DFT results

| crystal | symmetry | case | theory | result | experiment |
|---|---|---|---|---|---|
| orthorhombic PtGeSe | Pca21 | at T = 300 K | r²SCAN | lattice thermal conductivity (κl) along [100] 16 W/m·K; κL along b 12 W/m·K; lattice thermal conductivity along the c axis 17 W/m·K | - |
| orthorhombic Ca3AlP3 | Pnma | at T = 300 K | r²SCAN | lattice thermal conductivity (κl) along [100] 2.2 W/m·K; κL along b 5.2 W/m·K; lattice thermal conductivity along the c axis 2.4 W/m·K | - |
| α-Ce2S3 | - | at T = 300 K | r²SCAN | lattice thermal conductivity (κl) along [100] 2.0 W/m·K; κL along b 3.4 W/m·K; lattice thermal conductivity along the c axis 1.8 W/m·K | Ce2S3 (cubic, I-43d): thermal conductivity = 3.88 W/(m K); Ce2S3 (phase not stated): thermal conductivity = 3.49 W/(m K) (293 K) |
| WMo3S8 | P-6m2 | at 300 K | r²SCAN+rVV10 | lattice thermal conductivity (κl) along [100] 130 W/m·K; κL along b 130 W/m·K; lattice thermal conductivity along the c axis 1.4 W/m·K | - |
| trigonal BaRuIrO6 | P312 | at T = 600 K | r²SCAN | lattice thermal conductivity 2.6 W/m·K; κ_lat without phonon-isotope scattering 2.6 W/m·K; phonon thermal conductivity κph in grains of size 100 nm 2.3 W/m·K; thermal diffusivity α (lattice only) 1.0 mm²/s; ρc_v 2.56 MJ/(m³ K); heat-capacity-weighted anharmonic linewidth-to-frequency ratio in percent 3.3 | - |
| Sr2ZnMnO2S2 | P3m1 | at 300 K | r²SCAN | lattice thermal conductivity (κl) along [100] 5.6 W/m·K; κL along b 5.6 W/m·K; lattice thermal conductivity along the c axis 4.6 W/m·K | - |
| double perovskite Ba2MnMoO6 | Fm-3m | at 300 K | r²SCAN+U | lattice thermal conductivity 3.6 W/m·K; κ_lat without phonon-isotope scattering 3.7 W/m·K; phonon thermal conductivity κph in grains of size 100 nm 2.9 W/m·K; thermal diffusivity α (lattice only) 1.5 mm²/s; ρc_v 2.48 MJ/(m³ K); heat-capacity-weighted anharmonic linewidth-to-frequency ratio in percent 2.9 | - |
| monoclinic AgNiF6 | P21/c | at T = 300 K | r²SCAN+U | lattice thermal conductivity 7.1 W/m·K; κ_lat without phonon-isotope scattering 7.2 W/m·K; phonon thermal conductivity κph in grains of size 100 nm 5.4 W/m·K; thermal diffusivity α (lattice only) 2.5 mm²/s; ρc_v 2.82 MJ/(m³ K); heat-capacity-weighted anharmonic linewidth-to-frequency ratio in percent 2.7 | - |
| orthorhombic Y2NCl3 | Pbcn | at T = 300 K | r²SCAN | lattice thermal conductivity (κl) along [100] 1.2 W/m·K; κL along b 1.2 W/m·K; lattice thermal conductivity along the c axis 2.8 W/m·K | - |
| Ca2ScSbO6 | P21/c | at 300 K | r²SCAN | lattice thermal conductivity 6.9 W/m·K; κ_lat without phonon-isotope scattering 6.9 W/m·K; phonon thermal conductivity κph in grains of size 100 nm 4.7 W/m·K; thermal diffusivity α (lattice only) 2.6 mm²/s; ρc_v 2.65 MJ/(m³ K); heat-capacity-weighted anharmonic linewidth-to-frequency ratio in percent 1.8 | - |
| InAl7N8 | Cm | at 600 K | r²SCAN | lattice thermal conductivity (κl) along [100] 33 W/m·K; κL along b 37 W/m·K; lattice thermal conductivity along the c axis 35 W/m·K | - |
| MoO3 | P63/m | at 300 K | r²SCAN | lattice thermal conductivity 4.1 W/m·K; κ_lat without phonon-isotope scattering 4.1 W/m·K; phonon thermal conductivity κph in grains of size 100 nm 2.9 W/m·K; thermal diffusivity α (lattice only) 2.1 mm²/s; ρc_v 1.95 MJ/(m³ K); heat-capacity-weighted anharmonic linewidth-to-frequency ratio in percent 2.2 | - |
| Gd3ONSe2 | C2/m | at 600 K | r²SCAN | lattice thermal conductivity 1.9 W/m·K; κ_lat without phonon-isotope scattering 2.0 W/m·K; phonon thermal conductivity κph in grains of size 100 nm 1.6 W/m·K; thermal diffusivity α (lattice only) 1.0 mm²/s; ρc_v 1.87 MJ/(m³ K); heat-capacity-weighted anharmonic linewidth-to-frequency ratio in percent 2.9 | - |
| orthorhombic MnCrO4 | Cmcm | at T = 600 K | r²SCAN+U | lattice thermal conductivity (κl) along [100] 4.1 W/m·K; κL along b 2.7 W/m·K; lattice thermal conductivity along the c axis 2.9 W/m·K | - |
| orthorhombic Sr2PN3 | Cmce | at T = 600 K | r²SCAN | lattice thermal conductivity 3.4 W/m·K; κ_lat without phonon-isotope scattering 3.4 W/m·K; phonon thermal conductivity κph in grains of size 100 nm 2.5 W/m·K; thermal diffusivity α (lattice only) 1.3 mm²/s; ρc_v 2.59 MJ/(m³ K); heat-capacity-weighted anharmonic linewidth-to-frequency ratio in percent 3.0 | - |
| cubanite (CuFe2S3) | Pnma | at T = 300 K | r²SCAN | lattice thermal conductivity (κl) along [100] 6.6 W/m·K; κL along b 6.6 W/m·K; lattice thermal conductivity along the c axis 6.7 W/m·K | - |
| monoclinic CuCo3(PO4)4 | Pm | at T = 600 K | r²SCAN+U | lattice thermal conductivity (κl) along [100] 1.4 W/m·K; κL along b 2.5 W/m·K; lattice thermal conductivity along the c axis 1.8 W/m·K | - |
| orthorhombic NaScP2S6 | Fdd2 | at T = 600 K | r²SCAN | lattice thermal conductivity (κl) along [100] 0.46 W/m·K; κL along b 0.73 W/m·K; lattice thermal conductivity along the c axis 0.98 W/m·K | - |
| orthorhombic VSbSe3 | Pnma | at T = 600 K | r²SCAN+rVV10 | lattice thermal conductivity (κl) along [100] 0.78 W/m·K; κL along b 2.7 W/m·K; lattice thermal conductivity along the c axis 0.47 W/m·K | - |
| FeVF6 | R-3 | at 600 K | r²SCAN+U | lattice thermal conductivity 3.8 W/m·K; κ_lat without phonon-isotope scattering 3.8 W/m·K; phonon thermal conductivity κph in grains of size 100 nm 3.4 W/m·K; thermal diffusivity α (lattice only) 1.2 mm²/s; ρc_v 3.14 MJ/(m³ K); heat-capacity-weighted anharmonic linewidth-to-frequency ratio in percent 5.8 | - |
| orthorhombic SbO(AsO4) | P212121 | at T = 300 K | r²SCAN | lattice thermal conductivity 6.1 W/m·K; κ_lat without phonon-isotope scattering 6.2 W/m·K; phonon thermal conductivity κph in grains of size 100 nm 3.7 W/m·K; thermal diffusivity α (lattice only) 3.0 mm²/s; ρc_v 2.05 MJ/(m³ K); heat-capacity-weighted anharmonic linewidth-to-frequency ratio in percent 1.3 | - |
| La3AgGeTe7 | P63 | at 600 K | r²SCAN+rVV10 | lattice thermal conductivity (κl) along [100] 0.60 W/m·K; κL along b 0.60 W/m·K; lattice thermal conductivity along the c axis 0.66 W/m·K | - |
| trigonal GaAlN2 | P3m1 | at T = 600 K | r²SCAN | lattice thermal conductivity 74 W/m·K; κ_lat without phonon-isotope scattering 76 W/m·K; phonon thermal conductivity κph in grains of size 100 nm 32 W/m·K; thermal diffusivity α (lattice only) 22 mm²/s; ρc_v 3.36 MJ/(m³ K); heat-capacity-weighted anharmonic linewidth-to-frequency ratio in percent 0.74 | - |
| BaSbAsO6 | P312 | at 600 K | r²SCAN | lattice thermal conductivity 4.0 W/m·K; κ_lat without phonon-isotope scattering 4.0 W/m·K; phonon thermal conductivity κph in grains of size 100 nm 3.2 W/m·K; thermal diffusivity α (lattice only) 1.5 mm²/s; ρc_v 2.58 MJ/(m³ K); heat-capacity-weighted anharmonic linewidth-to-frequency ratio in percent 2.4 | - |
| rhombohedral Li4SrP2 | R-3m | at T = 300 K | r²SCAN | lattice thermal conductivity (κl) along [100] 4.2 W/m·K; κL along b 4.2 W/m·K; lattice thermal conductivity along the c axis 2.8 W/m·K | - |
| A-type Pr2O3 | P-3m1 | at T = 600 K | r²SCAN | lattice thermal conductivity 2.5 W/m·K; κ_lat without phonon-isotope scattering 2.5 W/m·K; phonon thermal conductivity κph in grains of size 100 nm 2.2 W/m·K; thermal diffusivity α (lattice only) 1.0 mm²/s; ρc_v 2.47 MJ/(m³ K); heat-capacity-weighted anharmonic linewidth-to-frequency ratio in percent 7.3 | - |
| BeSiSb2 | I-42d | at 300 K | r²SCAN+rVV10 | lattice thermal conductivity 80 W/m·K; κ_lat without phonon-isotope scattering 89 W/m·K; phonon thermal conductivity κph in grains of size 100 nm 20 W/m·K; thermal diffusivity α (lattice only) 55 mm²/s; ρc_v 1.45 MJ/(m³ K); heat-capacity-weighted anharmonic linewidth-to-frequency ratio in percent 0.15 | - |
| cubic TiRuIrAl | F-43m | at T = 600 K | r²SCAN | lattice thermal conductivity 12 W/m·K; κ_lat without phonon-isotope scattering 12 W/m·K; phonon thermal conductivity κph in grains of size 100 nm 7.8 W/m·K; thermal diffusivity α (lattice only) 4.0 mm²/s; ρc_v 2.89 MJ/(m³ K); heat-capacity-weighted anharmonic linewidth-to-frequency ratio in percent 0.72 | - |
| CuZnPdO4 | Imma | at 600 K | r²SCAN | lattice thermal conductivity 11 W/m·K; κ_lat without phonon-isotope scattering 11 W/m·K; phonon thermal conductivity κph in grains of size 100 nm 6.6 W/m·K; thermal diffusivity α (lattice only) 3.2 mm²/s; ρc_v 3.53 MJ/(m³ K); heat-capacity-weighted anharmonic linewidth-to-frequency ratio in percent 2.1 | - |
| triclinic CuSb2F12 | P-1 | at T = 300 K | r²SCAN+rVV10 | lattice thermal conductivity 1.5 W/m·K; κ_lat without phonon-isotope scattering 1.5 W/m·K; phonon thermal conductivity κph in grains of size 100 nm 1.4 W/m·K; thermal diffusivity α (lattice only) 0.57 mm²/s; ρc_v 2.64 MJ/(m³ K); heat-capacity-weighted anharmonic linewidth-to-frequency ratio in percent 3.7 | - |
| monoclinic CaGa2O4 | - | at T = 300 K | r²SCAN | lattice thermal conductivity 2.2 W/m·K; κ_lat without phonon-isotope scattering 2.2 W/m·K; phonon thermal conductivity κph in grains of size 100 nm 1.8 W/m·K; thermal diffusivity α (lattice only) 0.90 mm²/s; ρc_v 2.38 MJ/(m³ K); heat-capacity-weighted anharmonic linewidth-to-frequency ratio in percent 2.7 | - |
| monoclinic Sr2CoTeO6 | P21/c | at T = 300 K | r²SCAN+U | lattice thermal conductivity (κl) along [100] 2.8 W/m·K; κL along b 2.7 W/m·K; lattice thermal conductivity along the c axis 2.7 W/m·K | - |